Computed values

At the PBEsol ΔSCF on HSE06 geometries level, a Zr atom (bonded to 6 O at 1.99 to 2.61 Å and 1 Cl at 3.13 Å; bonded to the added Cl; 1.5 Å into the orthorhombic Hf0.5Zr0.5O2 from the interface) at an O vacancy with added Cl (charge +3; 0.5 Å into the amorphous SiO2 from the interface) in a stack of orthorhombic Hf₀.₅Zr₀.₅O₂(100) film on an amorphous SiO₂ substrate (remark: atoms' shifts narrowly missed their lab check; one small model of the interface; the alloy is an ordered stand-in; a final state kept from drawing electrons into an empty level) shows a Zr 3d BE shift vs. the same atom without the defect of 0.65 eV, an initial-state Zr 3d binding energy shift relative to the same atom in the defect-free structure of 0.70 eV and a Zr 3d ΔBE, final-state part (with defect minus without, same atom) of -0.05 eV.